DFT results

1. Ac3InSe6 in Cmc2_1, orthorhombic: r2SCAN+rVV10 modulus of rigidity (G) 18 GPa, Young's modulus (Y) 49 GPa